At the MACE-MPA-0 (machine-learned potential) level, Ni$_2$MnCo$_7$ (P3m1, trigonal) shows a wavenumber of the lowest-lying optical phonon at the Brillouin zone centre (negative if imaginary) of 46.55 cm-1.
According to PET-MAD-S 1.6 (machine-learned potential), AlPdCaGe (R3m, rhombohedral) has a wavenumber of the lowest-lying optical phonon at the Brillouin zone centre (negative if imaginary) of 131.7 cm-1.
At the HSE06 level, Mg$_4$Y$_3$Sr (P4/mmm, tetragonal) shows a wavenumber of the lowest-lying optical phonon at the Brillouin zone centre (negative if imaginary) of 55.28 cm-1.
According to MACE-MPA-0 (machine-learned potential), CuCa$_2$PbSi$_2$O$_8$ (P-3m1, trigonal) has a wavenumber of the lowest-lying optical phonon at the Brillouin zone centre (negative if imaginary) of -161.1 cm-1.